First-principles data

| crystal | space group | case | method | remark | defect formation energy [eV] |
|---|---|---|---|---|---|
| rhombohedral lanthanum bismuth iron oxide (LaBi2FeO6) | #146 | neutral missing Bi atom (site 1 of 2), pure-element reservoirs, 30-atom supercell | DFT (PBE) | doubtful: it includes the strain energy of another functional's geometry | 2.43 |